Calculated properties

With r2SCAN ΔSCF on r2SCAN+rVV10 geometries, we obtain for an I atom (bonded to 3 Ir of the surface) of reacted HI (split into I (on Ir) and H (on Ir)) on clean (111) surface of iridium (surface coverage 0.98 nm⁻²) (remark: not checked against measurements; other products may be lower) a core-level I 3d5/2 binding-energy shift (relative to I bonded to H in gaseous HI, after adding the adsorbate-free surface's work function) of -2.07 eV, an initial-state part of the I 3d5/2 shift (relative to I bonded to H in gaseous HI, after adding the adsorbate-free surface's work function) of 2.04 eV and a final-state (screening) part of the I 3d5/2 shift (relative to I bonded to H in gaseous HI, after adding the adsorbate-free surface's work function) of -4.11 eV.
With HSE06 ΔSCF on r2SCAN+rVV10 geometries, we obtain for an I atom (bonded to Ti; one of 4 alike) of intact adsorbed TiI4 on α-cristobalite SiO2(101) with 4.9 single silanols per nm² (coverage 0.61 per nm²) (remark: not checked against measurements) a core-level I 3d5/2 binding-energy shift (relative to I bonded to Ti in gaseous titanium tetraiodide) of -1.04 eV.
With HSE06 ΔSCF on r2SCAN+rVV10 geometries, we obtain for an I atom (in I3Ti; bonded to Ti) of reacted TiI4 (split into I3Ti (on Si) and I (on Si)) on bare (100)-oriented silicon surface with asymmetric dimers in a primitive (2×2) pattern (surface coverage 0.85 nm⁻²) (remark: not checked against measurements; other products may be lower; less sure, as electrons probably drifted into a level that the hole pulls down) a core-level I 3d5/2 binding-energy shift (relative to I bonded to Ti in gaseous titanium tetraiodide) of -1.57 eV.
Calculations on an I atom (bonded to 3 Cu of the surface; one of 4 alike) of reacted GeI4 (split into GeI (on Cu) and 3 × I (on Cu)) on bare Cu(111) (coverage 1.14 per nm²) with RPBE ΔSCF on r2SCAN+rVV10 geometries (remark: not checked against measurements; other products may be lower) yield a core-level I 3d5/2 binding-energy shift (relative to I bonded to Ge in gaseous GeI4, after adding the adsorbate-free surface's work function) of -2.32 eV.